Within EAM (force field), MgTi2Pt3 (P4/mmm) (remark: doubtful: it relaxed to a cell whose proportions differ from the given one's by over 8%) is found to have a bulk modulus K of 129 GPa. Pb8S3SeTe4 (R-3m) was studied in PET-OMat-S (machine-learned potential), where its bulk modulus K equals 41 GPa. Within MACE-MPA-0 (machine-learned potential), AuCa₂O₂Br (R-3m, #166) is found to have a bulk modulus K of 57 GPa. Within HSE, the scandium zinc germanide Sc₃Zn₂Ge (P-3m1, #164) is found to have a bulk modulus K of 84 GPa. Within MACE-MPA-0 (machine-learned potential), AgLi₂SbS₄ (I-42m, #121) is found to have a bulk modulus K of 32 GPa. Within PET-OMat-S+D3(BJ) (machine-learned potential), MgBa₂S₂I₂ (I4/mmm, #139) is found to have a bulk modulus K of 35 GPa. the Ni-Rh-Al compound Ni₂RhAl (P4/mmm, #123) was studied in PET-OMat-S (machine-learned potential), where its bulk modulus K equals 190 GPa. InCd₂LiTe₂Se₂ (Fmm2, #42) was studied in optB88-vdW, where its bulk modulus K equals 34 GPa. Within GGA-PBEsol, the Sc-Ti-Ir compound Sc₃TiIr₄ (P4/mmm, #123) is found to have a bulk modulus K of 189 GPa. the Ta-Au compound TaAu₃ (P4/mmm, #123) was studied in GGA-PBEsol, where its bulk modulus K equals 191 GPa. Sn4Ge7C (P3m1) was studied in PET-OMat-S (machine-learned potential), where its bulk modulus K equals 47 GPa. Al₂InBAs₄ (Amm2, #38) was studied in PET-MAD-S 1.6 (machine-learned potential), where its bulk modulus K equals 71 GPa. BiSbIn₂O₆ (R3, #146) was studied in LDA, where its bulk modulus K equals 92 GPa. Within MACE-MPA-0 (machine-learned potential), the Ti-Mo-Sn compound Ti₂MoSn (Ama2, #40) is found to have a bulk modulus K of 147 GPa. the Cu-Ag-Au compound Cu₂AgAu (P2/m, #10) was studied in EAM (force field), where its bulk modulus K equals 135 GPa. Within GGA-PBEsol, the La-Pd-Pt-Ag compound LaPd₂Pt₂Ag (Imm2, #44) is found to have a bulk modulus K of 159 GPa. the indium tin sulfide In₂SnS (R-3m, #166) was studied in PET-MAD-S 1.6 (machine-learned potential), where its bulk modulus K equals 45 GPa. Hg3Se2Te (Pmm2) was studied in Stillinger-Weber (force field), where its bulk modulus K equals 48 GPa. the Ca-Mg-La compound CaMg₃La₂ (P4/mmm, #123) was studied in GGA-PBEsol, where its bulk modulus K equals 32 GPa. Within GGA-PBEsol, SnPbGeTe3 (Cc) is found to have a bulk modulus K of 36 GPa. Within GGA-PBEsol, LiMg2NS (P4/mmm) is found to have a bulk modulus K of 87 GPa. Within MACE-MPA-0 (machine-learned potential), Y2Pt3Zn (R-3m) is found to have a bulk modulus K of 131 GPa. ordered Tl₂S₀.₅Se₀.₅ (C2/m, #12) was studied in rVV10, where its bulk modulus K equals 23 GPa. the Hf-Cu-Ga compound HfCuGa (P-6m2, #187) was studied in PET-OMat-S (machine-learned potential), where its bulk modulus K equals 124 GPa.